rev-vdW-DF2//r2SCAN+rVV10 run on bare TiN(100) slab, bis(acetylacetonato)dioxomolybdenum adsorbed on a full inhibitor layer of aniline (bound by aniline → C6H6N* + ½ H2; 4.5 per nm²), A = 1.78 nm² per cell (remark: not checked against measurements; its electronic state is in doubt) finished: molecular adsorption energy (negative if bound) = -0.58 eV
rev-vdW-DF2//r2SCAN+rVV10 run on clean Ru(0001) surface, HfCl4 adsorbed on a full inhibitor layer of 1-octanethiol (bound by OctSH → C8H17S* + ½ H2; 5.7 per nm²), less one molecule per cell,, A = 1.57 nm² per cell (remark: not checked against measurements; it binds more strongly between the inhibitors; the reference layer relaxed to a lower form) finished: molecular adsorption energy (negative if bound) = -0.31 eV
optB88-vdW//r2SCAN+rVV10 run on hydroxyl-covered (-111) face of monoclinic-phase HfO2 with 2.3 singly coordinated and 2.3 bridging OH species per nm², tetrakis(dimethylamido)hafnium adsorbed on a full inhibitor layer of aniline (bound by aniline + OH* → C6H6N* + H2O; 4.6 per nm²), less one molecule per cell,, A = 1.31 nm² per cell (remark: not checked against measurements) finished: molecular adsorption energy (negative if bound) = -0.95 eV
rev-vdW-DF2//r2SCAN+rVV10 run on a-Al2O3 with a surface OH coverage of 7.2 per nm², diethylzinc adsorbed on a full inhibitor layer of (dimethylamino)trimethylsilane (bound by SiMe3(NMe2) + H* → SiC3H9* + C2H7N; 2.7 per nm²), less one molecule per cell,, A = 1.11 nm² per cell (remark: not checked against measurements; one patch of a glass that a learned potential made; the slab has a lower form) finished: molecular adsorption energy (negative if bound) = -0.97 eV
optB88-vdW//r2SCAN+rVV10 run on clean Cu(111) surface, HfCl4 adsorbed on a full inhibitor layer of 1,2-ethanedithiol (bound by ethanedithiol → C2H5S2* + ½ H2; 6.1 per nm²), A = 1.48 nm² per cell (remark: not checked against measurements) finished: molecular adsorption energy (negative if bound) = -0.82 eV
r2SCAN+rVV10 run on clean Co(0001) surface, Mo(CO)6 adsorbed, A = 0.84 nm² per cell (remark: a lower, reacted state exists) finished: molecular adsorption energy (negative if bound) = -2.48 eV
rev-vdW-DF2//r2SCAN+rVV10 run on bare W(110), tricarbonyl(cycloheptatriene)molybdenum adsorbed on a full inhibitor layer of butylphosphonic acid (bound by BuPO3H2 → PC4H10O3* + ½ H2; 5.4 per nm²), 1.48 nm² cell (remark: not checked against measurements) finished: molecular adsorption energy (negative if bound) = -0.55 eV
rev-vdW-DF2//r2SCAN+rVV10 run on Si(110), with one H on each top Si atom, tricarbonyl(trimethylenemethane)ruthenium adsorbed, 1.25 nm² cell (remark: not checked against measurements) finished: molecular adsorption energy (negative if bound) = -0.35 eV